When In3Ga3Sb2As4 (Cm) is calculated with DFT-r2SCAN, the shortest distance between two atoms is 2.474 Å.